{"compound": "HI(a) → H(a) + I(a) on the Rh(111) surface predosed with chlorine to a coverage of 7.0 atoms/nm²", "system": "1.01 nm² of surface per periodic cell", "method": "rev-vdW-DF2", "remark": "this method missed its lab check on clean surfaces' barriers; an adsorbed state may be short-lived", "activation barrier from the adsorbed reactant [eV]": 0.20}
{"compound": "the reaction CH3CH(CH3)OH* → CH3CH(CH3)O* + H* on Ir(111) precovered with 7.8 CO per nm²", "system": "1.03 nm² cell", "method": "optB88-vdW//rev-vdW-DF2", "remark": "the same calculation in rev-vdW-DF2 missed its lab check on clean surfaces' barriers; the layer rearranges into a higher form than its reference, and a lower one may exist", "activation barrier from the adsorbed reactant [eV]": 0.81, "energy of the transition state less that on the clean surface, both relative to the gas [eV]": 0.35}
{"compound": "reaction Ru(hfac)2(CO)2* → Ru(hfac)2(CO)* + CO* on Ru(0001) precovered with 0.6 hfac per nm²", "system": "1.59 nm² cell, hfac: hexafluoroacetylacetonate", "method": "RPBE//rev-vdW-DF2", "remark": "an adsorbed state may be short-lived; the reactant is unbound in this method, so this means little; the top lies below the separated reactants or products", "activation barrier from the adsorbed reactant [eV]": -0.65}
{"compound": "Si2H6* → SiH3SiH2* + H* on Mo(110) precovered with 6.2 I/nm²", "system": "1.12 nm² of surface per periodic cell", "method": "optB88-vdW//rev-vdW-DF2", "remark": "the same calculation in rev-vdW-DF2 missed its lab check on clean surfaces' barriers; it may split as it lands; the saddle is mainly another motion than the bond's breaking; a reactant or product has no intact minimum", "activation barrier from the adsorbed reactant [eV]": 0.16}